First-principles data

compound & symmetry & case & method & remark & core-level Be 1s binding-energy shift (relative to Be on C's site at charge -2) [eV] \\
\hline
C & #227 & Be(C)-Mg(C) complex, charge -2, atom: Be with 6 C at 1.61 to 1.95 Å and 1 Mg at 1.92 Å, part of the defect & HSE06 ΔSCF on r2SCAN geometries & such values missed their lab check, which had only other elements; one k-point can split like atoms by about 0.3 eV & 4.38 \\